DFT results

According to DD-RSH-CAM, Mn_{i} in InAl7N8 (space group Cm) (atomically ordered alloy) (remark: this charge state isn't settled) has a distance from the Mn atom to its nearest neighbour, N (charge +3) of 1.89 Å, a distance from the Mn atom to its nearest neighbour, N (charge +2) of 1.99 Å and a distance from the Mn atom to its nearest neighbour, N (charge 0) of 1.90 Å.